DFT results

Q: What does MACE-MPA-0 (machine-learned potential) give for an In_Si center (next to 9 Si, 4 Ti and 1 W) in Ti3WSi8 (C222) (1 out of 16)?
A: The substitution energy is 1.9 eV.

Q: What does HSE06 give for La4YSe5(110) surface (I4/mmm) (d_slab = 8.9 Å) (remark: doubtful: it includes the strain energy of another functional's geometry)?
A: The surface formation energy is 0.5 J m-2.

Q: What does HSE06 give for FePt3Cu2 (Cmmm)?
A: The net spin moment is 0.7 Bohr magnetons per atom.

Task: estimate the PET-MAD-S 1.6 (machine-learned potential) result for RbKAu2 (Amm2).
Answer: enthalpy of formation -0.3 eV atom⁻¹

Task: estimate the LDA result for Fe3Ir (Pmmn).
Answer: DOS near EF (about ±0.2 eV) 1.253 states/eV per atom and largest on-site spin moment 0.000 μB

Task: estimate the PET-OMat-S (machine-learned potential) result for MnCr2WO8 (Cmmm) (remark: not the ground state; without LO-TO splitting).
Answer: maximum zone-center phonon frequency (no LO-TO splitting) 810 1/cm

Task: estimate the HSE12s result for Pb substituting for Ge (site 1 of 3) in RhGe4 (P3121) (1 in 24).
Answer: DOS near EF (about ±0.4 eV) 0.225 states/eV per atom

Q: What does AM05 give for a neutral Rh_As center in Rh2Ni2AsP (P4mm) (pure-element reservoirs, 24-atom supercell) (remark: doubtful: it includes the strain energy of another functional's geometry)?
A: The formation enthalpy is 3.9 eV.

Q: What does r²SCAN give for the (010) surface of MgSc6Cu5 (Cmmm) (13.8 Å film)?
A: The DOS near EF (about ±0.2 eV) is 0.741 states/eV per atom.

Task: estimate the PBEsol result for a B_Si center (site 8 of 9) in Sn6GeSi9 (Cm) (1 out of 27).
Answer: substitution energy 1.1 eV

Q: What does LDA give for IrPt4Ni7 (P-3m1)?
A: The DOS near EF (about ±0.4 eV) is 1.522 states/eV per atom, the near-EF spin polarization is -36.57 % and the largest on-site spin moment is 0.701 μB.

Task: estimate the HSE06 result for Sn2HgS3(110) surface (I4/mmm) (d_slab = 11.5 Å).
Answer: calculated electronic band gap 1.0 eV